ordered Mg0.5Cd0.5Te (No. 123), -0.5% uniaxial strain along [001]; r2SCAN (remark: without LO-TO splitting); top optical phonon: 148 cm⁻¹
Ni2Hf3Si3 (No. 63), +1.5% biaxial strain in the (001) plane, other dimensions held; LDA; density of states within about 0.4 eV of the Fermi level: 0.485 states/eV per atom
ordered AlP0.5Sb0.5 (No. 160), +1% biaxial strain in the (0001) plane, other dimensions held; GW (G0W0@PBE); computed smallest direct gap: 1.070 eV
ordered In0.75Ga0.25Te0.25Se0.75 (No. 156), -3.6% uniaxial strain along [1-100], other dimensions held; PBE+D3(BJ); mean distance to the nearest neighbour: 2.623 Å; shortest distance from In to its first shell of neighbours: 2.609 Å; longest distance from In to its first shell of neighbours: 2.793 Å
WC-type WN; PET-OMat-S (machine-learned potential); elastic Debye temperature: 450.2 K
PbAlCu6 (No. 25); PBEsol+D3; density of states within about 0.2 eV of the Fermi level: 0.297 states/eV per atom
Pb2SnTiO6 (P4mm); PBEsol; energy of formation: -2.0 eV per atom
cubic TiBaO3, -1.6% uniaxial strain along [110]; PBE; density: 5.980 g/cm³; mean distance to the nearest neighbour: 2.165 Å; shortest distance from O to its first shell of neighbours: 2.000 Å; longest distance from O to its first shell of neighbours: 2.024 Å; mean transverse strain: 0.388 % [experiment: unstrained TiBaO3 (cubic, Pm-3m): density = 6.02 g/cm³]
RuCoAg2 (Fm-3m); PBEsol (remark: doubtful: it includes the strain energy of another functional's geometry); energy of formation: 0.8 eV per atom
wurtzite InSb (P63mc), started as Cmc21; PBE; bulk modulus: 37 GPa [experiment: InSb (zincblende, F-43m): bulk modulus = 47 GPa]
MgCuPI (P4/mmm); PBE; density of states within about 0.2 eV of the Fermi level: 0.616 states/eV per atom
BiKF4 (No. 65); RPBE; lowest optical phonon at the zone centre (negative if imaginary): -43.72 cm⁻¹
ordered In0.5Ga0.5Te (No. 23), +2.4% biaxial strain in the (001) plane; PBEsol; longest distance from In to its first shell of neighbours: 3.541 Å; strain normal to the (001) plane: -1.787 %
InVO3 (R3c), -3.6% uniaxial strain along [0001], other dimensions held; LAK; net moment: 0.4 μB per atom
HfGeTi2O8 (No. 25), -2% biaxial strain in the (001) plane; r²SCAN+rVV10 (remark: doubtful); mean electron mass: 4.08 electron masses
Al2Mg3N4 (No. 15), +2.4% uniaxial strain along [100]; LDA; computed smallest direct gap: 2.841 eV
Zn2Cd4S3Se3 (No. 156); PBEsol; mean electron mass: 0.09 electron masses
ordered GeS0.5Se0.5, nanosheet, +1% uniaxial strain in its plane, at right angles to a shortest lattice vector; PBEsol; lowest optical phonon at the zone centre (negative if imaginary): 77.80 cm⁻¹
α-WSi2; r2SCAN; density of states within about 0.2 eV of the Fermi level: 0.077 states/eV per atom
ordered Sn0.5Ge0.5S (No. 31); LDA; mean electron mass: 0.20 electron masses
Rh6GeSi (P4/mmm); LDA; density of states within about 0.2 eV of the Fermi level: 1.172 states/eV per atom
Na2SnWO6 (R-3), +0.75% biaxial strain in the (0001) plane; HSE06@PBE; computed smallest direct gap: 4.818 eV
AlGaNP (No. 156); PBE; energy of formation: -0.4 eV per atom
VWC2 (No. 25), +1% biaxial strain in the (001) plane; MACE-MPA-0 (machine-learned potential); volume: 10 Å³ per atom